DFT results

HfZrSn₂S₈ (space group C2/m, no. 12), Va_{S}⁰ center (next to 1 Hf, 1 Sn and 1 Zr), 24-atom supercell, elemental reference states; DFT-PBEsol; ΔE_f 1.60 eV
Sr₂CaPt₆PdB₂ (space group P-1, no. 2), Va_{Sr}⁰ center, 36-atom supercell, elemental reference states; DFT (r2SCAN); ΔE_f 2.26 eV